| crystal | symmetry | method | result |
|---|---|---|---|
| GeTaO4F | P4/n | HSE06 hybrid DFT | theoretical minimum direct band gap 6.19 eV; ρ_calc 5.76 g/cm³; energy above the lowest-energy combination of other phases 110 meV/atom |
| Tl4TiO4 | P42/n | HSE06 hybrid DFT | theoretical minimum direct band gap 2.58 eV |